Computed values

Calculations on Mg5O8Zn3 (R3m, #160) (+0.5% biaxial strain in the (0001) plane) with SevenNet-0 (machine-learned potential) yield a ΔE vs. the undeformed cell of 0.510 meV/atom and an average of the two in-plane principal stresses (tension taken as positive) of 1.635 GPa.

Calculations on Ag2AlGaO4 (P-6m2, #187) (+1.6% biaxial strain in the (10-10) plane, other dimensions held) with PBE yield a ΔE vs. the undeformed cell of 6.664 meV/atom and an average of the two in-plane principal stresses (tension taken as positive) of 5.690 GPa.

Calculations on HfO4Ti (P-42_1m, #113) (+2.4% biaxial strain in the (001) plane, other dimensions held) with SevenNet-0 (machine-learned potential) yield a ΔE vs. the undeformed cell of 15.82 meV/atom and an average of the two in-plane principal stresses (tension taken as positive) of 8.408 GPa.

Calculations on In2S3 (R-3m, #166) (+0.75% biaxial strain in the (0001) plane) with LDA yield a ΔE vs. the undeformed cell of 1.115 meV/atom and an average of the two in-plane principal stresses (tension taken as positive) of 1.111 GPa.

With PBEsol, we obtain for As3Ga4Sb (P-43m, #215) (+3% uniaxial strain along [110]) a ΔE vs. the undeformed cell of 6.086 meV/atom and an applied uniaxial stress (σ > 0 for tension) of 2.780 GPa.

Calculations on MnOTeZn (P3m1, #156) (-1% biaxial strain in the (0001) plane) with CHGNet 0.3.0 (machine-learned potential) (remark: doubtful: it relaxed to a cell whose proportions differ from the given one's by over 8%) yield a ΔE vs. the undeformed cell of 1.261 meV/atom and an average of the two in-plane principal stresses (tension taken as positive) of -0.828 GPa.

Calculations on a sheet of Ga2TeSe (+4.5% uniaxial strain along a shortest lattice vector) with r2SCAN yield a ΔE vs. the undeformed cell of 12.53 meV/atom and a uniaxial stress (tension positive) of 2.648 N/m.

With r2SCAN, we obtain for Cd3Se2Te (P3m1, #156) (+2% biaxial strain in the (0001) plane) a ΔE vs. the undeformed cell of 5.994 meV/atom and an average of the two in-plane principal stresses (tension taken as positive) of 1.531 GPa.